Calculated properties

[DFT-r2SCAN] monoclinic KLiZn3O4 in Cm, No. 8: BTE-calculated LTC along the a axis at 300 K using r2SCAN = 3.34 W/mK, κL along b at 300 K (r2SCAN, phonon BTE) = 4.96 W/mK, c-axis lattice thermal conductivity at 300 K from the Boltzmann transport equation with r2SCAN = 2.83 W/mK, phonon mean free path at 50% cumulative lattice thermal conductivity at 300 K (BTE, r2SCAN) = 25.1 nm, κL (avg., isotopically pure, 300 K, r2SCAN-BTE) = 3.76 W/mK, r2SCAN BTE 4ph share of heat-carrying phonon scattering at T = 300 K = 11.2 %
[DFT-r2SCAN] orthorhombic Tm2FeCo2 in Immm, No. 71: shear elastic modulus = 33 GPa, Young's modulus (Y) = 89 GPa
[DFT-HSE06] rhombohedral ordered Mg0.5Zn0.5Te0.5Se0.5 in R3m, No. 160: calculated band-gap energy = 2.5 eV
[DFT-r2SCAN] orthorhombic NaPrPb in Pnma, No. 62, (102) surface: surface energy γ = 0.7 J/m^2